Calculated properties

| Crystal | Space group | Functional | Result |
|---|---|---|---|
| Cu2MgSbSe4 | I-42m | r²SCAN+rVV10 | electronic density of states N(EF) with SO coupling 0.45 per eV per atom |
| BaPt2O4 | I41/a, no. 88 | r2SCAN | electronic density of states N(EF) with SO coupling 0.50 per eV per atom |
| RbHg2F8 | C2/m | r²SCAN+rVV10 | electronic density of states N(EF) with SO coupling 0.78 per eV per atom |
| Ti3AuC | Cmcm, no. 63 | r2SCAN | electronic density of states N(EF) with SO coupling 0.62 per eV per atom |
| ThPa2O6 | P-3m1 | r2SCAN | electronic density of states N(EF) with SO coupling 0.61 per eV per atom |
| Zr2CoPt | Amm2, no. 38 | r2SCAN | electronic density of states N(EF) with SO coupling 0.70 per eV per atom; SOC-corrected cohesive energy 5.93 eV per atom |
| Co5PdTe12 | C2/m, no. 12 | r²SCAN+rVV10 | electronic density of states N(EF) with SO coupling 0.44 per eV per atom |
| NbTe3 | P21/m, no. 11 | r²SCAN+rVV10 | electronic density of states N(EF) with SO coupling 0.23 per eV per atom |
| NbVIr6 | P-6m2, no. 187 | r2SCAN | electronic density of states N(EF) with SO coupling 0.37 per eV per atom; SOC-corrected cohesive energy 6.76 eV per atom |
| Ca2Ir3AlSi4 | P-4m2, no. 115 | r2SCAN | electronic density of states N(EF) with SO coupling 0.47 per eV per atom; SOC-corrected cohesive energy 5.35 eV per atom |
| Ra3Al2Ge2 | Immm, no. 71 | r2SCAN | electronic density of states N(EF) with SO coupling 0.38 per eV per atom |
| IrPtGe6S2 | P-1, no. 2 | r2SCAN | electronic density of states N(EF) with SO coupling 0.32 per eV per atom |
| La2Ir4AlSn3 | P-4m2, no. 115 | r2SCAN | electronic density of states N(EF) with SO coupling 0.58 per eV per atom |
| Y3IrO | Cmcm, no. 63 | r2SCAN | electronic density of states N(EF) with SO coupling 0.57 per eV per atom; SOC-corrected cohesive energy 5.97 eV per atom |
| Mg3Ir2In3 | P-62m, no. 189 | r2SCAN | electronic density of states N(EF) with SO coupling 0.37 per eV per atom |
| Ca8Pt2Ge | Cm, no. 8 | r2SCAN | electronic density of states N(EF) with SO coupling 0.47 per eV per atom |
| Zr4TaGa3 | I4/mcm, no. 140 | r2SCAN | electronic density of states N(EF) with SO coupling 0.66 per eV per atom |
| LaAgSn | Pnma, no. 62 | r2SCAN | electronic density of states N(EF) with SO coupling 0.27 per eV per atom |
| Ni3MnTe8 | C2/m, no. 12 | r²SCAN+rVV10 | electronic density of states N(EF) with SO coupling 0.49 per eV per atom |
| Ba2Au3Al4Si | P-4m2, no. 115 | r2SCAN | electronic density of states N(EF) with SO coupling 0.52 per eV per atom |
| Pd14CuBi | Amm2, no. 38 | r2SCAN | electronic density of states N(EF) with SO coupling 1.21 per eV per atom |
| ZrV6Sn4 | R-3m, no. 166 | r2SCAN | electronic density of states N(EF) with SO coupling 0.44 per eV per atom |
| CaScOsO6 | P-31c, no. 163 | r2SCAN | electronic density of states N(EF) with SO coupling 0.33 per eV per atom; SOC-corrected cohesive energy 5.77 eV per atom |
| Ca2Pd4InSn | P-3m1, no. 164 | r2SCAN | electronic density of states N(EF) with SO coupling 0.45 per eV per atom |